Computed values

tetragonal MgHf2Ga9 (space group #123), Ti_Hf, 1/8 substitution by r²SCAN → substitution energy 0.20 eV
cubic Pt7Pd (space group #225), Au_Pt (next to 12 Pt), 1/28 substitution by LDA (remark: doubtful: it includes the strain energy of another functional's geometry) → substitution energy 0.48 eV
ilmenite CdSnO3 (space group R-3), V substituting for Sn, 1 in 8 by MS1 (remark: doubtful: it includes the strain energy of another functional's geometry) → substitution energy -2.09 eV
tetragonal ScRuAl5 (space group #123), Au_Ru, 1/4 substitution by WC (remark: doubtful: it includes the strain energy of another functional's geometry) → substitution energy 0.63 eV